We ran DD-PBE0 on HSE06 geometries on N_O–Li_Zn in monoclinic InGaZnO₄ [P2/m, No. 10] (Ga and Zn ordered in rows, charge -1, spin 1/2, on the O site with 2 Ga and 2 Zn at a mean 2.03 Å, about Cs symmetry, nucleus: In with 6 O at 2.15 to 2.22 Å, 3.14 Å from the atom with the most spin) (remark: the isotropic part lacks core polarization) and found that its Fermi contact hyperfine parameter a of ¹¹⁵In is -34.6 MHz and its axial hyperfine parameter b for indium-115 (with A∥ = a + 2b) is -0.30 MHz.
When Vac_In–Sn_In in bixbyite In₂O₃ (charge -1, spin 1/2, on the In site with 6 O at a mean 2.18 Å and the In site with 6 O at a mean 2.19 Å, about C1 symmetry, nucleus: In with 6 O at 2.11 to 2.24 Å, 2.23 Å from the atom with the most spin) is calculated with r2SCAN on HSE06 geometries (remark: this charge is never the stable one; the isotropic part lacks core polarization), the Fermi contact hyperfine parameter a of ¹¹⁵In is -150 MHz and the axial hyperfine parameter b for indium-115 (with A∥ = a + 2b) is 0.99 MHz.